Calculated properties

With r2SCAN meta-GGA, we obtain for Y2Hf3ZrRh6 [I4mm, tetragonal] a density of states N(E) averaged over approximately E_F ± 0.4 eV of 0.694 states/eV per atom.

Calculations on Ba2BiBr [R-3m, rhombohedral] with PET-OMAD-S (machine-learned potential) (remark: without LO-TO splitting) yield a top zone-centre optical mode of 101 1/cm.

With vdW-DF-cx, we obtain for Cd2ZnSSe2 [Cmc21] a m_h* (harmonic average over directions) of 0.263 m_0.

With r2SCAN meta-GGA, we obtain for Y4Sb3S [Pmm2, orthorhombic] (on the lattice of Y4Sb3Se) a theoretical band-gap energy of 0.00 eV.